First-principles data

When amorphous ZrHfSiYON (19.9 at.% Zr, 6 at.% Hf, 6 at.% Si, 3.6 at.% Y, 54.8 at.% O and 9.7 at.% N) is calculated with r²SCAN with HSE06's shift (remark: a learned potential made the glass), the calculated Tauc band gap is 4.12 eV and the refractive index at 633 nm is 2.159.

We ran r²SCAN with HSE06's shift on amorphous Sb5Se95 (remark: a learned potential made the glass; this method failed a lab check: Tauc gap, between like materials) and found that its calculated Tauc band gap is 1.45 eV.

We ran r²SCAN with HSE06's shift on amorphous SiCaON (38.5 at.% Si, 3.3 at.% Ca, 14 at.% O and 44.2 at.% N) (remark: a learned potential made the glass) and found that its calculated Tauc band gap is 4.61 eV and its refractive index at 633 nm is 1.937.

We ran r²SCAN with HSE06's shift on amorphous Al59Si41 oxynitride with 42% N (remark: a learned potential made the glass) and found that its calculated Tauc band gap is 5.12 eV and its refractive index at 633 nm is 1.804.

We ran r²SCAN with HSE06's shift on amorphous aluminum hafnium oxide (Al0.5Hf0.5O1.75) (remark: a learned potential made the glass) and found that its calculated Tauc band gap is 5.72 eV and its refractive index at 633 nm is 1.912.

When amorphous La48Ti31Nb21 oxide is calculated with r²SCAN with HSE06's shift (remark: a learned potential made the glass), the calculated Tauc band gap is 4.59 eV and the refractive index at 633 nm is 2.144.

When amorphous AlLaHfON (22 at.% Al, 11.9 at.% La, 8.5 at.% Hf, 37.5 at.% O and 20.2 at.% N) is calculated with r²SCAN with HSE06's shift (remark: a learned potential made the glass), the calculated Tauc band gap is 3.94 eV and the refractive index at 633 nm is 2.107.

We ran r²SCAN with HSE06's shift on non-crystalline TiZnTaGeOx (Ti:Zn:Ta:Ge = 47:27:15:11) (remark: a learned potential made the glass) and found that its calculated Tauc band gap is 4.22 eV and its refractive index at 633 nm is 2.187.

We ran r²SCAN with HSE06's shift on amorphous HfZrON (21.2 at.% Hf, 13 at.% Zr, 60.5 at.% O and 5.3 at.% N) (remark: a learned potential made the glass) and found that its calculated Tauc band gap is 4.37 eV and its refractive index at 633 nm is 2.207.

We ran r²SCAN with HSE06's shift on amorphous Hf54Ba46 oxide (remark: a learned potential made the glass) and found that its calculated Tauc band gap is 5.24 eV and its refractive index at 633 nm is 1.908.

We ran r²SCAN with HSE06's shift on amorphous Si-doped ZrO2 (21 cation % Si) (remark: a learned potential made the glass) and found that its calculated Tauc band gap is 5.33 eV and its refractive index at 633 nm is 2.062.

We ran r²SCAN with HSE06's shift on amorphous silicon lithium sodium oxide (Si0.63Li0.25Na0.12O1.445) (remark: a learned potential made the glass) and found that its calculated Tauc band gap is 6.36 eV and its refractive index at 633 nm is 1.495.